| Crystal | System | Method | Remark | Result |
|---|---|---|---|---|
| the reaction AlH2* → AlH* + H* on Al/Ru-terminated RuAl(110) | - | rev-vdW-DF2 | this method puts whole depositions too far uphill | reaction energy (each species adsorbed separately) -0.13 eV |
| diffusion of the interstitial N along the coincidence interface of tetragonal MoSi2(110) with two sheets of graphene | matched at 4:13 surface cells, rotated by 13.9°, graphene strained by 2.1% and 1.8% | rev-vdW-DF2 | the same calculation in r2SCAN missed its lab check; an idealized interface | migration barrier (along [-111]) 1.28 eV; migration barrier (in the plane, perpendicular to [-111]) 1.28 eV; migration barrier in the easiest direction minus the bulk's 0.25 eV; migration barrier in the easiest direction minus the bulk's, plus the segregation energy -3.57 eV |
| Si2H6* + F* → SiH3SiH2* + HF* step on C54-structured TiSi2(131) with Si/Ti termination, Miller indices referred to axes a < b < c | - | r²SCAN+rVV10//rev-vdW-DF2 | the same calculation in rev-vdW-DF2 missed its lab check | activation barrier from the separately adsorbed reactants 2.20 eV |
| interstitial Cu near the interface of SiO2 on Si3N4 | 0.5 Å into the amorphous SiO2 from interface 2, bonded to 2 N + 2 O at charge +2, bonded to 1 N + 1 O + 2 Si at charge -1, Fermi level at the VBM of amorphous Si3N4, against fcc Cu | HSE06 | one site in one model; a hybrid's energy for a metal is a doubtful reference; not checked against measurements | formation energy (charge +2) 0.19 eV; formation energy (charge 0) 3.26 eV |
| the gas-phase protolysis In(CH3)3 + CH3SH → In(CH3S)(CH3)2 + CH4 | - | transition-state theory with Eckart tunneling on ωB97M-V//ωB97X-D3(BJ) | this method missed its lab check on rates | log10 of the rate constant in cm³ molecule⁻¹ s⁻¹ (100 °C, high-pressure limit) -20.7; log10 of the rate constant in cm³ molecule⁻¹ s⁻¹ (200 °C, high-pressure limit) -19.5; log10 of the rate constant in cm³ molecule⁻¹ s⁻¹ (300 °C, high-pressure limit) -18.6; log10 of the rate constant in cm³ molecule⁻¹ s⁻¹ (400 °C, high-pressure limit) -18.0 |
| elementary step CH2OH* → CH2* + OH* over Al/Cu-terminated CuAl2(101) (θ phase) | - | r²SCAN+rVV10//rev-vdW-DF2 | the same calculation in rev-vdW-DF2 missed its lab check | activation barrier from the adsorbed reactant 0.61 eV |
| As2Se3 glass | reaction As-Se + HCl → As-Cl + H-Se of one molecule with one As-Se bond, at one 2.42 Å bond picked as typical, with the attacked As bonded to 3 Se, and the leaving Se to 2 As at an angle of 100° to the bond, with the molecule beside it, before it reacts | r²SCAN+rVV10 | a learned potential made the glass | distance from the attacked As to the leaving Se 2.49 Å; distance from the attacked As to the molecule's Cl 3.33 Å; distance from the molecule's Cl to the transferred H 1.35 Å; distance from the leaving Se to the transferred H 2.02 Å |
| the reaction Al(hfac)(CH3)2* → Al(hfac)(CH3)* + CH3* on Rh(111) | hfac: hexafluoroacetylacetonate | harmonic transition-state theory on rev-vdW-DF2 | this method missed its lab check on barriers; a bond is so stretched that an adsorbate may be little more than its pieces | log10 of the forward rate constant in s⁻¹ (200 °C) 11.5; log10 of the forward rate constant in s⁻¹ (300 °C) 11.7; log10 of the forward rate constant in s⁻¹ (400 °C) 11.9 |